First-principles data

At the HSEsol level, Ag3In4O8 (R-3m, No. 166) shows a computed energy gap of 0.00 eV.